First-principles data

Compound; Space group; Method; Remark; Computed smallest direct gap [eV]; Computed fundamental gap including spin–orbit effects [eV]
TlSmW2O8; C2/c; HSE06; 4f levels left out; 4.71; 4.54